According to rigid-ion Morse (force field), Ruddlesden-Popper Ba₂SnO₄ (applied [001]–[100] shear of +1.5%) (remark: without LO-TO splitting) has a highest zone-center phonon frequency of 681 cm⁻¹.
According to HSE06+D3, In2TeSe in P-6m2 (remark: without LO-TO splitting) has a highest zone-center phonon frequency of 216 cm⁻¹.